DFT results

When In6ZnBa [P4/mmm] is calculated with PET-MAD-S 1.6 (machine-learned potential), the lowest optical phonon frequency at Γ (imaginary shown as negative) is 25.77 1/cm.
When Al3CuPt4 [Pmmm] (at 1.5 GPa) is calculated with HSE06, the theoretical band-gap energy is 0.00 eV.
When TaAu [P4/mmm] is calculated with PET-OMat-S (machine-learned potential), the VRH shear modulus G is 71.46 GPa, the VRH-averaged elastic modulus E is 190.8 GPa, the elastic stiffness constant C11 is 268.1 GPa, the elastic stiffness constant C12 is 140.0 GPa, the elastic stiffness constant C13 is 159.3 GPa and the elastic stiffness constant C33 is 280.3 GPa.
We ran PET-MAD-S 1.6 (machine-learned potential) on NiCrW [Imma] (+1% biaxial strain in the (010) plane) and found that its elastic strain energy is 2.559 meV atom⁻¹ and its mean in-plane stress (negative in compression) is 3.370 GPa.
When Mo2Pt2Se5Te3 [Pm] is calculated with optB88-vdW (remark: doubtful: it includes the strain energy of another functional's geometry), the heat of formation is -0.18 eV per atom.
We ran LAK on SnRbCsI6 [P4/nmm] (remark: doubtful) and found that its relative energy vs. F-43m ordering is -0.591 meV atom⁻¹.
We ran PBEsol on Rh2NbMn [P4/mmm] and found that its isotropic aggregate V_S is 2.820 km/s and its Debye temperature from elastic constants is 387.8 K.
When Fe3CaO4 [Pm-3m] (spins 120° order) is calculated with r2SCAN, the net magnetic moment μ is 0.00 μB per atom.
When C8H7BrO2 [P-1] is calculated with GAM (remark: doubtful), the conduction-band effective mass is 6.68 m0.
We ran LDA on SnGeSeTe [Pm] (+3% biaxial strain in the (001) plane) and found that its V/N is 27.3 A^3/atom.
When AlMn6Ge [P-6m2] is calculated with r2SCAN (remark: not the ground state), the theoretical band-gap energy is 0.00 eV.
We ran HSE06 on W2VSe4Te2 [P3m1] (remark: doubtful) and found that its theoretical band-gap energy is 0.38 eV.
We ran vdW-DF3-opt1 on Rh2Sr2GeSi [P4mm] (remark: doubtful: it relaxed to a cell whose proportions differ from the given one's by over 8%) and found that its V/N is 23.2 A^3/atom.
We ran rev-vdW-DF2 on CI4 [Fdd2] and found that its conduction-band effective mass is 0.53 m0.
We ran MS2 on C5H12O4 [I-4] (at 6 GPa) and found that its theoretical minimum direct band gap is 6.048 eV.
When Ag4Cu4Ru [I4/mmm] is calculated with HSE06, the net magnetic moment μ is 0.19 μB per atom.
When Mn3Ge [P63/mmc] (+2.4% uniaxial strain along [1-100]) is calculated with SevenNet-0 (machine-learned potential), the V/N is 12.1 A^3/atom.
We ran RPA@r2SCAN on CoOsV6 [Pm-3] and found that its heat of formation is -0.24 eV per atom.
When PtSnTiS6 [R3] (+2% biaxial strain in the (0001) plane) is calculated with r2SCAN+D3(BJ) (remark: doubtful: the cells may differ in a second way, such as a distortion that only some of them made, so their differences needn't come from the stated change), the conduction-band effective mass is 1.23 m0.
We ran PET-OMAD-S (machine-learned potential) on Pt3HgMgSi [R3m] (remark: without LO-TO splitting) and found that its maximum zone-center phonon frequency (no LO-TO splitting) is 344 1/cm.
We ran r2SCAN on Mo3Nb2Ta [P2/m] (-1% biaxial strain in the (001) plane) and found that its V/N is 16.6 A^3/atom.
We ran r2SCAN on NbTaB4 [P6/mmm] and found that its V/N is 9.2 A^3/atom.
We ran TM on Ni2TiHfSi2 [R3m] (-0.5% biaxial strain in the (0001) plane) and found that its hole effective mass m_h* harmonically averaged over directions is 0.893 m0, its elastic strain energy is 1.057 meV atom⁻¹ and its mean in-plane stress (negative in compression) is -1.732 GPa.
When ScBN2 [P3m1] is calculated with GW (G0W0 from r2SCAN), the theoretical band-gap energy is 3.03 eV.